1. Mo(CO)6 adsorbate on non-crystalline SiO2 with an areal density of 4.1 Si-CH3 groups per nm², intact molecule, surface coverage 0.69 nm^-2: r2SCAN+rVV10 (remark: not checked against measurements; one small patch, and a learned potential made the glass) electronic adsorption energy ΔE_ads, exothermic negative -0.55 eV